PBEsol + defect scattering theory gives the N-vacancy pair (Nᵢ–V_Cu) in copper dialuminide (space group #140) (remark: not checked against measurements) an isotropic average of the dilute-limit defect resistivity per at.% of 12.1 μΩ cm per at.%.
PBEsol ΔSCF on HSE06+D3(BJ) geometries predicts that an O atom (bonded to 3 Hf at 2.11 to 2.18 Å; 2.3 Å from the defect's centre; 6.3 Å into the amorphous HfO2 from the other interface) at an O vacancy (charge +2; 6.2 Å into the amorphous HfO2 from the interface) in a stack of a-HfO₂-coated WS₂ monolayer (remark: atoms' shifts narrowly missed their lab check; one small model of the interface; includes a wider rearrangement of the stack) has an O 1s BE shift vs. the same atom without the defect of -0.43 eV, an initial-state contribution to the O 1s core-level shift relative to the same atom without the defect of -0.24 eV and an O 1s ΔBE, final-state part (with defect minus without, same atom) of -0.19 eV.
r2SCAN+rVV10 predicts that Cl/Si₀.₅Ge₀.₅(100)-p(2×2) (buckled dimers) at 9.8 Cl nm⁻², from the clean surface (1.23 nm² supercell) (remark: a rebuilt layer, which a real surface needn't reach; one random arrangement of the alloy; this method missed its lab check on level shifts) has a highest occupied state of the slab's upper half relative to the vacuum level of -5.64 eV and a CBM of the slab's upper half vs. vacuum of -4.54 eV.
HSE06 on r2SCAN geometries gives an O atom (bonded to 2 In and 1 Ga; 3.70 Å from the defect) at interstitial H (charge -1; as a hydroxyl; nearest metals Ga at 2.3 Å, In at 2.7 Å, In at 2.8 Å, In at 2.9 Å and In at 3.1 Å) in amorphous In-Ga-O with In:Ga = 3:1 (remark: such values missed their lab check; a learned potential made the glass; metals trap two of the electrons, and in HSE06 such forms are almost never as stable as charge +1; includes a lasting rearrangement of the glass) a ¹⁷O quadrupolar coupling constant C_Q of 5.78 MHz.